With MACE-MPA-0 (machine-learned potential), we obtain for MgZnSn₂Se₃Te (Cm) (remark: doubtful: the cell and its end members may not have kept one structure) a Mg₂Sn₂Se₃Te–Zn₂Sn₂Se₃Te mixing energy (Cm endmembers as reference) of 2.511 meV atom⁻¹.